First-principles data

| crystal | space group | theory | result | observed |
|---|---|---|---|---|
| monoclinic Ga₂S₃ | Cc | r2SCAN+rVV10 | formation energy per atom -0.8 eV atom⁻¹ | formation enthalpy = -122.8 kcal/mol, or -1.065 eV/atom (298 K) |
| OsSb₂ | Pnnm | r2SCAN+rVV10 | total magnetic moment per atom 0.0 μB per atom | - |